Calculated properties

Y3Mg8 (space group R-3m) by r2SCAN => number of electrons in occupied 4d states per Y atom 2.9, mean energy of the filled yttrium 4d states measured from the Fermi level -1.27 eV
MnCmGe2O7 (space group Cmme) by r2SCAN+U => VB1–VB2 splitting in the spin channel of the VBM 0.00 eV
Ca2ZrTiSi2O10 (space group P-1) by HSE06 => calculated energy band gap 5.02 eV
HfZrCu3 (space group Cmcm) by r2SCAN => absolute value of eQV_zz/h at the zirconium nucleus 12.7 MHz, highest ν_NQR(Zr) 3.72 MHz
BaNi2In (space group R-3m) by r2SCAN => ρλ along the worst axis 59.0 ×10⁻¹⁶ Ω m²
KCa2AtO6 (space group R3) by HSE06 => calculated energy band gap 2.90 eV
PdPt14Ge (space group Cmmm) by r2SCAN => volume per atom 15.4 A^3/atom
Sc2ZrIn (space group I-4m2) by r2SCAN => enthalpy of formation -0.30 eV/atom
Ti2CrRh (space group P4/mmm) by r2SCAN => number of electrons in occupied 3d states per Ti atom 2.8, mean energy of the filled titanium 3d states measured from the Fermi level -2.08 eV, number of electrons in occupied 3d states per Cr atom 5.2, mean energy of the filled chromium 3d states measured from the Fermi level -1.63 eV, number of electrons in occupied 4d states per Rh atom 8.3, mean energy of the filled rhodium 4d states measured from the Fermi level -3.65 eV
C18H34MnN4O14 (space group P-1) by r2SCAN+rVV10 => principal component of the electric field gradient at the manganese site -3.00 ×10²¹ V/m², (V_xx − V_yy)/V_zz at the Mn site 0.61, absolute value of eQV_zz/h at the manganese nucleus 23.9 MHz, highest ν_NQR(Mn) 6.74 MHz
KTl2TcBr8 (space group P2/m) by HSE06 => calculated energy band gap 0.00 eV
Sr2LaAg6 (space group P6/mmm) by r2SCAN => color coordinate L* 83, CIELAB a* -2, b* (CIELAB color) 8, CIE 1976 a,b chroma 8
SrCaY2 (space group P4mm) by r2SCAN => interband ε_2 at 3 eV 4.1, interband ε_2 at 5 eV 3.0
Zr2TiNi2 (space group P4/mbm) by r2SCAN => DOS at E_F 1.02 per eV per atom
BaCa2PbCl8 (space group P2/m) by r2SCAN+rVV10 => mean Ba Bader volume 27.1 Å³, mean Ca Bader volume 13.6 Å³, mean Pb Bader volume 24.1 Å³, mean Cl Bader volume 35.4 Å³
Ru5Rh7 (space group Cmmm) by r2SCAN => real permittivity ε′ at 633 nm -37, imaginary part of the dielectric function at 633 nm 41
La2HgO2S2 (space group P42/nmc) by r2SCAN shifted to the HSE06 gap => n(0) 2.43, optical permittivity ε_opt 5.89, n at 589 nm 2.59, double refraction at long wavelengths 0.017, optical birefringence at 589 nm 0.035, photon energy at which the direct absorption coefficient reaches 1 μm⁻¹ 2.68 eV
Rh4Pd (space group Immm) by r2SCAN => number of electrons in occupied 4d states per Rh atom 8.1, mean energy of the filled rhodium 4d states measured from the Fermi level -2.99 eV, number of electrons in occupied 4d states per Pd atom 9.2, mean energy of the filled palladium 4d states measured from the Fermi level -3.40 eV
CuZnBr3 (space group C2/m) by r2SCAN+rVV10 shifted to the HSE06 gap => RI at 589 nm (32° from the c axis) 1.95, refractive index n at 38° from [100] (λ = 589 nm) 2.01, n (E ∥ b, λ = 589 nm) 2.02
Cs4BrClF2 (space group P2/m) by r2SCAN+rVV10 => volume per atom 33.9 A^3/atom
Ir3Zn8 (space group C2/m) by r2SCAN => enthalpy of formation -0.24 eV/atom
Mg2GaNbN4 (space group Pmn21) by r2SCAN with spin–orbit coupling => spin-splitting energy ΔE (VB) 0.00 meV, energy separation of the spin-split conduction bands 23 meV
AgAuAl2Te4 (space group I-4) by r2SCAN+rVV10 => density-of-states mass of conduction electrons 0.12 mₑ, effective density of states in the conduction band at 300 K 9.9e+17 per cm³, E_CB2 − E_CB1 0.80 eV, hole effective mass m_p* 0.49 mₑ, density-of-states mass m_d* for holes 0.52 mₑ, N_V (300 K) 9.4e+18 per cm³
NiAuZn2 (space group I4/mmm) by r2SCAN => ρλ along the worst axis 12.5 ×10⁻¹⁶ Ω m²